According to r2SCAN with independent particles and G0W0's gap, at 308 nm, Al2Si2O7 in C2/c, No. 15 (gap: G0W0, wavelength: 308, thickness: 500) has a n at 308 nm (for ħω < direct Eg) of 1.59 and a Δn at 308 nm (for hν < direct Eg) of 0.013.